Computed values

NbCo2Au (#225), double counting: fixed, kelvin: 600
functional: PBEsol+DMFT at 600 K with a fixed double counting, paramagnetic
paramagnet's gap by DMFT: 0.0 eV
mass enhancement by DMFT: 1.6
electronic heat capacity coefficient γ by DMFT, per formula unit: 6.9 mJ/(mol K²)
paramagnet's largest lasting local moment along one axis by DMFT: 0.3 μB
largest instantaneous local moment along one axis by DMFT: 1.74 μB